Simulation summary

Compound  Space group  Case  measured  Theory  Remark  Result
Cu₃Mg₂Ge  P4₁32  -  -  DFT (r2SCAN)  -  ρ 5.93 g cm⁻³; ΔE vs. competing phases 17 meV atom⁻¹; E_coh 3.36 eV atom⁻¹; DOS(EF) 0.22 per eV per atom
AlMg₁₅Te₈Se₈  Cm  -  -  HSEsol  -  calculated fundamental gap including spin–orbit effects 1.38 eV; ρ 3.63 g cm⁻³; ΔE vs. competing phases 68 meV atom⁻¹
Al₂Zr₆N  Fm-3m  -  -  DFT (r2SCAN)  -  enthalpy of formation -0.64 eV atom⁻¹
Sn₂Ta  Fddd  -  -  DFT-PBEsol  -  net spin moment 0.00 μ_B/atom
Lu₂GeO₅  Pnnm  -  -  hybrid DFT (HSE06)  -  volume per atom 16.2 Å³ per atom
Cd₄Ba₄Ge₁₉  I-43m  -  -  DFT (r2SCAN)  -  K0 57 GPa
Zr₃TeO₈  P2₁/c  neutral vacant Zr site (Va_Zr), Zr-rich growth conditions  -  DFT (r2SCAN)  -  defect formation enthalpy ΔHf 11.50 eV
MoGeSi  P4/nmm  -  -  DFT (r2SCAN)  -  volume per atom 14.2 Å³ per atom
CdPb₃S₄  R-3m  -  -  r²SCAN+rVV10  -  net spin moment 0.00 μ_B/atom
cadmium silicon arsenide  Pca2₁  -  CdSiAs2 (chalcopyrite, I-42d): band gap = 1.55 eV (at Γ)  hybrid DFT (HSE06)  -  calculated minimum direct band gap 1.56 eV
Hf₉SbTe₁₇  P3m1  (0001)-oriented surface  -  DFT (r2SCAN)  -  γ_surf 0.05 J/m²
MoCu₂O₄  Cmc2₁  -  -  r²SCAN+U  -  modulus of rigidity (G) 28 GPa; Young's modulus E 75 GPa
SnZr₂  Pnma  (103)-oriented surface  -  DFT (r2SCAN)  -  γ_surf 1.51 J/m²
AgLuSi₂O₆  C2/c  -  -  hybrid DFT (HSE06)  -  net spin moment 0.00 μ_B/atom
GdBi17As6Te18  P1  -  -  r²SCAN+rVV10  -  K0 29 GPa
Cd₂Pb₂SrS₃F₄  P-4m2  -  -  DFT (r2SCAN)  -  enthalpy of formation -2.04 eV atom⁻¹
Ag2HfO3  P6322  -  -  hybrid DFT (HSE06)  -  calculated minimum direct band gap 2.78 eV; calculated fundamental gap including spin–orbit effects 2.73 eV
CdCa₃O₄  I4/mmm  (100)-oriented surface  -  the study of adsorption in HSE06 (starting from r²SCAN's structures)  at this coverage  H adsorption energy (HSE06) 0.62 eV
V₃Ge₂C₂  R-3m  -  -  DFT (r2SCAN)  -  enthalpy of formation -0.39 eV atom⁻¹
Hf₄Lu₂SrS₁₂  P-31m  -  -  DFT (r2SCAN)  -  net spin moment 0.00 μ_B/atom
GdIn31O48  R-3  -  -  DFT (r2SCAN)  -  enthalpy of formation -1.90 eV atom⁻¹
RbHf5Zr2N8  P-6m2  -  -  DFT (r2SCAN)  -  Wulff area ratio A_{hkl}/A_total for the dominant form 65 %; degree of elongation of the equilibrium particle shape 1; formation energy E_f of 5 nm NPs -1.647 eV atom⁻¹
AlBiSe₃  Ama2  (010)-oriented surface  -  r²SCAN+rVV10  -  γ_surf 0.10 J/m²
Sr23HgZr4O32  Amm2  (010) surface  -  DFT (r2SCAN)  -  γ_surf 1.24 J/m²
BaMg16Zn15Te32  I-42m  -  -  HSEsol  -  enthalpy of formation -0.81 eV atom⁻¹
Ge2Se3  Cmc21  -  -  r²SCAN+rVV10  -  volume per atom 25.5 Å³ per atom
IrPt₄NiCu₄Te₁₁I₄  C2/m  -  -  r²SCAN+rVV10  -  enthalpy of formation -0.24 eV atom⁻¹
Bi₁₅ZrBa₄₀O₁₆  I4/mmm  -  -  r²SCAN+rVV10  -  modulus of rigidity (G) 16 GPa; Young's modulus E 43 GPa
ReMo₂AsTe₃  P-1  -  -  DFT (r2SCAN)  -  net spin moment 0.00 μ_B/atom
hafnium tungstate  C2/c  -  -  DFT (r2SCAN)  -  degree of elongation of the equilibrium particle shape 1.84; flatness of the equilibrium crystal habit 1.14; Wulff area ratio A_{hkl}/A_total for the dominant form 48 %; surface energy weighted by Wulff facet area fractions 0.59 J/m²; formation energy E_f of 5 nm NPs -2.628 eV atom⁻¹; equilibrium morphology sphericity 0.87
Mg₆SbPN₂  Fm-3m  -  -  DFT (r2SCAN)  -  calculated band gap Eg 1.76 eV
H₆Si₄O₅  P321  -  -  hybrid DFT (HSE06)  -  calculated band gap Eg 6.53 eV